First-principles data

## N2* → 2 N* on Si-terminated IrSi(011) (b < a < c setting)
RPBE//rev-vdW-DF2 results
remark: a much lower path may exist
activation barrier relative to the adsorbed reactant: 3.54 eV
E_a,app (from the gas-phase reactant): 3.60 eV

## (-201)-oriented freestanding β-Ga2O3 (C2/m) film 4 cation layers thick, indexed with a = 12.2 Å, b = 3.0 Å, c = 5.8 Å, no adsorbates
r2SCAN+rVV10 results
remark: not checked against measurements; the film left that phase as it relaxed, and what it became depends on the search
layer-averaged cation Bader charge (cation layer 1 from the surface, mean of top and bottom): 1.93 e
layer-averaged cation Bader charge (cation layer 2 from the surface, mean of top and bottom): 1.93 e

## surface reaction Mo(CH3)F5_ads → MoF5_ads + CH3_ads over Mo(110)
harmonic transition-state theory on r2SCAN+rVV10//rev-vdW-DF2 results
remark: the same calculation in rev-vdW-DF2 missed its lab check on barriers; no saddle, as the path falls straight to the products; a reactant or product has no intact minimum; further bonds break past the saddle
log10 k_b (s⁻¹ per site, unit coverages) at 300 °C: -2.3

## formation of cyclo[C(CH3)CH2CH2CHCH]* and H* from cyclo[C(CH3)CH2CH2CH2CH]* on the Ir(111) facet
harmonic transition-state theory on RPBE//rev-vdW-DF2 results
remark: the reactant is unbound in this method, so this means little
log₁₀ of the forward rate constant k_f (s⁻¹) at 200 °C: 8.3
log₁₀ of the forward rate constant k_f (s⁻¹) at 300 °C: 9.2
log₁₀ of the forward rate constant k_f (s⁻¹) at 400 °C: 9.8

## an isolated pair of neutral C and Al atoms, lowest electronic state found, spin-unrestricted
scalar-relativistic PBE0 results
remark: unlike r2SCAN's
N↑ − N↓ at 1.5 Å separation: 3

## platinum (Pt) in No. 225, free-standing 4.07 nm thick (111) film, number of atomic layers: 18, T: 300 K, transport axis: [10-1]
r2SCAN on rescaled PBEsol geometries results
remark: not checked against measurements
ballistic conductance per unit width at E − E_F = -0.2 eV: 97.1 G₀/nm
ballistic conductance per unit width at E − E_F = -0.1 eV: 99.4 G₀/nm
ballistic conductance per unit width at E − E_F = +0.1 eV: 80.2 G₀/nm
ballistic conductance per unit width at E − E_F = +0.2 eV: 68.7 G₀/nm

## single N-for-O substitution in an amorphous oxide with cation composition In:Ga:Zn = 2:2:1, O site, original bond lengths 1.84 Å (Ga), 2.02 Å (Zn), 2.09 Å (In)
HSE06 results
remark: a learned potential made the glass; not checked against measurements, and a related check on crystals missed; a single hole may be bound too weakly; one site in one model
(+/0) thermodynamic transition level below the conduction band edge: 0.92 eV
(0/-) thermodynamic transition level below the conduction band edge: 0.33 eV
(+/0) thermodynamic transition level above the valence band edge: 1.54 eV
(0/-) thermodynamic transition level above the valence band edge: 2.14 eV

## amorphous HfO2 film surface with an areal OH density of 6.7/nm², reaction [C2H5O]* + MoO2Cl2 → Cl* + [C2H5O]MoO2Cl at a full inhibitor layer of ethanol (bound by EtOH + OH* → C2H5O* + H2O; 5.9 per nm²), 1.19 nm² supercell
r2SCAN+rVV10 results
remark: not checked against measurements; in the adsorbed product the ligand only bridges to the surface; one patch of a glass that a learned potential made
reaction energy to the adsorbed products, relative to the separated reactants: -0.37 eV

## OH adsorbed on hydroxylated rutile SnO2(110), with 4.7 terminal OH and 4.7 bridging OH per nm², molecular adsorption, coverage 0.78 nm⁻²
r2SCAN+rVV10 results
remark: at best metastable, as a reacted form is lower in r2SCAN+rVV10
E_def(surface): 0.55 eV
deformation energy of the adsorbate: 0.00 eV
interaction term of the adsorption energy, with adsorbate and surface in their deformed geometries: -1.08 eV
E_c^nl contribution to E_ads: -0.08 eV
change in vibrational zero-point energy (ZPE) due to adsorption: 0.12 eV
top harmonic vibrational wavenumber of the adsorbate: 3778 cm^-1

## amorphous SiO2 film surface with an areal OH density of 4.1/nm², reaction [C4H10O3P]* + Mo(PhEt)2 → [C4H10O3P]Mo(PhEt)* + PhEt (Mo(PhEt)2 = bis(ethylbenzene)molybdenum) at a full inhibitor layer of butylphosphonic acid (bound by BuPO3H2 + OH* → PC4H10O3* + H2O; 3.4 per nm²), less one molecule per cell,, 1.45 nm² surface unit cell, gas-phase pressure of 10 Pa
transition-state theory on rev-vdW-DF2//r2SCAN+rVV10 results
remark: not checked against measurements; no saddle was found; one patch of a glass that a learned potential made; the products lie above the transition state; the slab has a lower form; with estimated vibrations
log10 of the net rate per site in s⁻¹ at 150 °C, ignoring competing reactions: -28.9
log10 of the net rate per site in s⁻¹ at 250 °C, ignoring competing reactions: -23.1
log10 of the net rate per site in s⁻¹ at 350 °C, ignoring competing reactions: -19.2

## diamond-cubic germanium in No. 227, F interstitial migration, path: the lowest for long-range travel, charge -1
HSE06 results
remark: the same calculation in r2SCAN missed its lab check
migration volume (positive if pressure raises the barrier): 2.7 Å^3
slope of migration energy vs. tensile biaxial strain in the (001) plane: -16 meV/%
minimum strain derivative of the migration barrier over orientations, uniaxial stress along [110] (tensile strain positive): -39 meV/%
maximum strain derivative of the migration barrier over orientations, uniaxial stress along [110] (tensile strain positive): 23 meV/%

## oxidative attack of H2O2 together with HCl on the Si–Si bond of the silicon model cluster Si(SiH3)F2-SiH3 in water, microsolvated by 3 additional waters, 1 M etchant with its components preassociated, oxidation via a stepwise route
LC-ωPBE-D3(BJ)/SMD//B3LYP-D4 results
remark: this method missed its lab check
ΔG‡ at 25 °C (maximum rise in G from the reactants or any prior minimum): 92.7 kJ mol⁻¹
decadic logarithm of the Eyring–Polanyi rate per bond in s⁻¹ at 25 °C with the pre-formed etchant complex at 1 mol dm⁻³: -3.4